First-principles data

monoclinic ZrO2, Os_Zr center, charge +1, spin 3/2, about C1 symmetry, nucleus: O with 1 Os at 1.90 Å and 2 Zr at 2.12 to 2.23 Å, 1.9 Å from the atom with the most spin by r²SCAN on HSE06 geometries (remark: in a test radical the isotropic part was over 25% off the all-electron value) -> a_iso(¹⁷O) -9.42 MHz, electron–nuclear dipolar coupling constant T for ¹⁷O (A∥ = A_iso + 2T) 5.10 MHz
monoclinic HfO2 (space group P21/c), W on Hf's site next to interstitial H, charge 0, spin 1/2, about C1 symmetry, nucleus: O with 2 Hf at 2.04 to 2.14 Å, 1 W at 2.06 Å and 1 H at 2.07 Å, 2.06 Å from the atom with the most spin by HSE06 -> a_iso(¹⁷O) 2.51 MHz, electron–nuclear dipolar coupling constant T for ¹⁷O (A∥ = A_iso + 2T) -5.60 MHz, e²qQ/h for ¹⁷O -3.63 MHz, quadrupolar asymmetry parameter η_Q 0.48, net unpaired spin inside the atomic Voronoi polyhedron 0.037 electrons, integrated p spin density inside the atomic PAW sphere 0.012 electrons
cubic MgO (space group Fm-3m), V_O-Ti_Mg complex, charge +1, spin 1/2, about C2v symmetry, nucleus: O with 6 Mg at 2.07 to 2.11 Å, 4.67 Å from the atom with the most spin, mean of 2 alike by HSE06 -> a_iso(¹⁷O) 2.51 MHz, electron–nuclear dipolar coupling constant T for ¹⁷O (A∥ = A_iso + 2T) 0.22 MHz, e²qQ/h for ¹⁷O -0.28 MHz, quadrupolar asymmetry parameter η_Q 0.31, net unpaired spin inside the atomic Voronoi polyhedron -0.002 electrons, integrated p spin density inside the atomic PAW sphere -0.001 electrons
α-Al2O3 (space group R-3c), Au on Al's site, charge 0, spin 1, about C3 symmetry, nucleus: O with 3 Al at 1.82 to 1.95 Å and 1 Au at 2.06 Å, 2.06 Å from the atom with the most spin, mean of 3 alike by HSE06 -> a_iso(¹⁷O) -33.8 MHz, electron–nuclear dipolar coupling constant T for ¹⁷O (A∥ = A_iso + 2T) -14.4 MHz, e²qQ/h for ¹⁷O -3.73 MHz, quadrupolar asymmetry parameter η_Q 0.79, net unpaired spin inside the atomic Voronoi polyhedron 0.157 electrons, local s-channel spin population (PAW-sphere projection) 0.009 electrons